DFT results

monoclinic LiWO3(OH)·H2O (P2_1) / r2SCAN+rVV10 / density: 4.88 g/cm³ / energy above competing phases: 23 meV/atom / cohesive energy: 4.91 eV/atom
Ta2SiTe2 (R3m) / r2SCAN+rVV10 / density: 9.59 g/cm³ / energy above competing phases: 287 meV/atom / cohesive energy: 5.55 eV/atom / states at Fermi level: 0.44 per eV per atom
monoclinic rubidium tribromide (P2_1) / r2SCAN+rVV10 / density: 3.84 g/cm³ / energy above competing phases: 19 meV/atom / cohesive energy: 2.36 eV/atom
yellow-phase rubidium tin triiodide (Pnma) / r2SCAN+rVV10 / density: 4.71 g/cm³ / energy above competing phases: -15 meV/atom / cohesive energy: 2.76 eV/atom
orthorhombic AuAgH2S2 (Cmme) / r2SCAN+D4 / density: 5.48 g/cm³
monoclinic GaCsSbBr7 (Cm) / r2SCAN+rVV10 / density: 4.19 g/cm³ / energy above competing phases: 22 meV/atom / cohesive energy: 2.79 eV/atom
orthorhombic TlAuNa4 (Fmmm) / r2SCAN / density: 5.19 g/cm³ / energy above competing phases: 1 meV/atom / cohesive energy: 1.85 eV/atom / states at Fermi level: 0.30 per eV per atom
Sr3Be2P2F4 (I4/mmm) / r2SCAN / density: 3.88 g/cm³ / cohesive energy: 4.81 eV/atom